First-principles data

Task: estimate the PET-MAD-S 1.6 (machine-learned potential) result for In4Al2P3As3 (space group P3m1).
Answer: compression modulus 65 GPa

Q: What does HSE06 hybrid DFT give for BaYSe2H (space group P4/mmm) (on the lattice of BaYSe2F)?
A: The compression modulus is 46 GPa.

Q: What does PET-MAD-S 1.6 (machine-learned potential) give for Rb₆H₄ClF (space group C2/m)?
A: The compression modulus is 14 GPa.

Task: estimate the rev-vdW-DF2 result for CuScTe₂ (space group P4̄m2).
Answer: compression modulus 19 GPa